Calculated properties

Calculations on orthorhombic potassium tetrachloroplumbate(II) (Pbam) with r²SCAN+rVV10 yield a Bader volume averaged over K sites of 20.9 Å³, a Bader volume averaged over Pb sites of 24.4 Å³ and a Bader volume averaged over Cl sites of 34.7 Å³.

Calculations on orthorhombic La3Zn4Ge4 (lanthanum zinc germanide) (Immm) with DFT (r2SCAN) yield a Bader volume averaged over La sites of 23.3 Å³, a Bader volume averaged over Zn sites of 17.4 Å³ and a Bader volume averaged over Ge sites of 23.8 Å³.

With DFT (r2SCAN), we obtain for SrPt2In7 (I4/mmm) a Bader volume averaged over Sr sites of 19.2 Å³, a Bader volume averaged over Pt sites of 25.8 Å³ and a Bader volume averaged over In sites of 25.0 Å³.

Calculations on monoclinic Rb2U2HfSe6 (rubidium uranium hafnium selenide) (C2/m) with r²SCAN+rVV10 yield a Bader volume averaged over Rb sites of 29.2 Å³, a Bader volume averaged over U sites of 22.2 Å³, a Bader volume averaged over Hf sites of 13.8 Å³ and a Bader volume averaged over Se sites of 37.3 Å³.

Calculations on tetragonal calcium chromate(VI) (I4_1/amd) with DFT (r2SCAN) yield a Bader volume averaged over Ca sites of 11.5 Å³, a Bader volume averaged over Cr sites of 7.0 Å³ and a Bader volume averaged over O sites of 15.8 Å³.

With DFT (r2SCAN), we obtain for rhombohedral lanthanum(III) selenate (R-3c) a Bader volume averaged over La sites of 19.7 Å³, a Bader volume averaged over Se sites of 8.4 Å³ and a Bader volume averaged over O sites of 19.2 Å³.

With DFT (r2SCAN), we obtain for orthorhombic CsCaPdF6 (cesium calcium palladium fluoride) (Imma) a Bader volume averaged over Cs sites of 36.3 Å³, a Bader volume averaged over Ca sites of 12.1 Å³, a Bader volume averaged over Pd sites of 12.8 Å³ and a Bader volume averaged over F sites of 15.5 Å³.

Calculations on tetragonal YCoB4 (yttrium cobalt boride) (I4/mmm) with DFT (r2SCAN) yield a Bader volume averaged over Y sites of 13.0 Å³, a Bader volume averaged over Co sites of 11.2 Å³ and a Bader volume averaged over B sites of 8.8 Å³.

With DFT (r2SCAN), we obtain for orthorhombic Sc-Rh-Ga compound ScRh3Ga2 (Cmmm) a Bader volume averaged over Sc sites of 9.2 Å³, a Bader volume averaged over Rh sites of 17.7 Å³ and a Bader volume averaged over Ga sites of 11.9 Å³.

Calculations on hexagonal TiTaAlC (titanium tantalum aluminum carbide) (P6_3mc) with DFT (r2SCAN) yield a Bader volume averaged over Ti sites of 10.0 Å³, a Bader volume averaged over Ta sites of 15.0 Å³, a Bader volume averaged over Al sites of 19.3 Å³ and a Bader volume averaged over C sites of 11.8 Å³.

With DFT (r2SCAN), we obtain for tetragonal La5AlGe2 (lanthanum aluminum germanide) (I4/mcm) a Bader volume averaged over La sites of 28.1 Å³, a Bader volume averaged over Al sites of 38.2 Å³ and a Bader volume averaged over Ge sites of 30.9 Å³.

Calculations on monoclinic Ba-Pd-Ga compound BaPd2Ga2 (C2/c) with DFT (r2SCAN) yield a Bader volume averaged over Ba sites of 27.0 Å³, a Bader volume averaged over Pd sites of 23.2 Å³ and a Bader volume averaged over Ga sites of 19.1 Å³.

With DFT (r2SCAN), we obtain for orthorhombic La-Cu-Al compound LaCu5Al7 (Imm2) a Bader volume averaged over La sites of 20.9 Å³, a Bader volume averaged over Cu sites of 17.1 Å³ and a Bader volume averaged over Al sites of 12.9 Å³.

Calculations on C19H11NO3 (P-1) with r²SCAN+rVV10 yield a Bader volume averaged over C sites of 9.9 Å³, a Bader volume averaged over H sites of 6.1 Å³, a Bader volume averaged over O sites of 17.4 Å³ and a Bader volume averaged over N sites of 10.9 Å³.

With DFT (r2SCAN), we obtain for Y2HfNiCu2Al3 (Amm2) a Bader volume averaged over Y sites of 15.4 Å³, a Bader volume averaged over Hf sites of 16.3 Å³, a Bader volume averaged over Ni sites of 25.2 Å³, a Bader volume averaged over Cu sites of 22.9 Å³ and a Bader volume averaged over Al sites of 13.9 Å³.

Calculations on monoclinic C5H3ClN2O2 (P2_1/c) with r²SCAN+rVV10 yield a Bader volume averaged over C sites of 9.5 Å³, a Bader volume averaged over H sites of 5.7 Å³, a Bader volume averaged over O sites of 15.8 Å³, a Bader volume averaged over N sites of 10.7 Å³ and a Bader volume averaged over Cl sites of 28.2 Å³.